Computed values

## CuAg₂ in Fmmm
DFT (PBEsol) results
formation energy: 0.0 eV/atom

## Cs2I3Br in Cm
DFT (r2SCAN) results
formation energy: -1.4 eV/atom

## RuNiCuAl2 in I4mm
hybrid DFT (HSE06) results
remark: doubtful: it includes the strain energy of another functional's geometry
formation energy: -0.6 eV/atom

## IrRhZnIn in P-43m
BEEF-vdW results
formation energy: -0.3 eV/atom

## Cu₈Au in I4/mmm
DFT (PBEsol) results
formation energy: 0.0 eV/atom

## PtPdIr₂Ca₄N₄ in Fmmm
mBEEF results
remark: doubtful: it includes the strain energy of another functional's geometry
formation energy: -0.7 eV/atom

## Bi₂Sn₃PdSr₃ in P-62m
WC results
remark: doubtful: it includes the strain energy of another functional's geometry
formation energy: -0.7 eV/atom

## ordered Zr₀.₅Ti₃.₅AuAg in I4mm
PET-OMat-S (machine-learned potential) results
formation energy: -0.2 eV/atom

## ordered BaCuCrTe₀.₅S₂.₅ in Pm
SevenNet-0 (machine-learned potential) results
formation energy: -1.0 eV/atom

## ordered Ba₀.₂₅Sr₀.₇₅PdTe in C2
DFT (r2SCAN) results
formation energy: -1.3 eV/atom

## AuCu₂Mg₃Ba₃ in P-6
PET-OMAD-S (machine-learned potential) results
formation energy: -0.1 eV/atom

## In₂Au₂La in I4/mmm
DFT (r2SCAN) results
formation energy: -0.7 eV/atom

## IrRh2Pt in P4/mmm
DFT (r2SCAN) results
formation energy: 0.0 eV/atom

## bixbyite diindium trioxide in Ia-3
r2SCAN+rVV10 results
formation energy: -1.9 eV/atom
experiment: formation enthalpy = -931.6 kJ/mol (298 K)

## PdRhSc₂ in P4/mmm
vdW-DF-cx results
remark: doubtful: it includes the strain energy of another functional's geometry
formation energy: -1.0 eV/atom

## Sn₂GaPd₃Sr₃ in Amm2
hybrid DFT (HSE06) results
formation energy: -0.8 eV/atom

## K₄IBrCl₂F₄ in Amm2
DFT (PBEsol) results
formation energy: -1.9 eV/atom

## AgZnSr₈ in Cmmm
DFT (r2SCAN) results
formation energy: -0.1 eV/atom

## Sn₂FeLiO₆ in R3
DFT (PBEsol) results
formation energy: -1.7 eV/atom

## In₄Rh₆NbTi in I4/mmm
MACE-MPA-0 (machine-learned potential) results
remark: doubtful: it relaxed to a cell whose proportions differ from the given one's by over 8%
formation energy: -0.5 eV/atom

## Cr2WMoN4 in P-6m2
DFT (PBEsol) results
formation energy: -0.6 eV/atom

## VWMo₂Se₅Te₃ in Pm
r2SCAN-L results
remark: doubtful: it includes the strain energy of another functional's geometry
formation energy: -0.5 eV/atom

## Zn₂AgY₃Mg₃ in P-62m
hybrid DFT (HSE06) results
remark: doubtful: it includes the strain energy of another functional's geometry
formation energy: -0.3 eV/atom

## Al₃Cu₈Ru in P3m1
hybrid DFT (HSE06) results
formation energy: -0.2 eV/atom